Calculated properties

Li8VO6 (R-3, No. 148) was studied in WC, where its calculated VBM–CBM gap equals 0.00 eV. MgAl2ZrO6 (R32, No. 155) was studied in SCAN, where its electron effective mass equals 0.74 mₑ. Within GFN1-xTB (tight binding), GeSi3 (P-4m2) is found to have a bulk modulus B0 of 81 GPa. SnSi2O6 (C2, No. 5) (-2.4% equibiaxial strain in (001)) was studied in PBEsol, where its strain energy per atom equals 4.212 meV/atom and its average in-plane normal stress (+ tensile, − compressive) equals -1.513 GPa. Within PW91, KCuH2O2 (C2, No. 5) (under 10 GPa pressure) is found to have a calculated VBM–CBM gap of 2.28 eV. Within PBEsol, Li2TiMoO6 (R3) (+3% biaxial strain in the (11-20) plane) (remark: doubtful) is found to have a harmonic mean of the directional hole effective masses of 2.215 mₑ. Within PET-OMat-S (machine-learned potential), PtNiGe2 (Pmc21, No. 26) (-1.2% [010] uniaxial strain) is found to have a strain energy per atom of 0.711 meV/atom and a uniaxial stress (tension positive) of -1.274 GPa. Within PBEsol, Au3CuBi4 (P2/m, No. 10) (same cell size and shape as Au3CuSn4) is found to have an avg. NN distance rNN of 2.728 Å and an average Bi-site bond length (6 nearest neighbors) of 2.821 Å.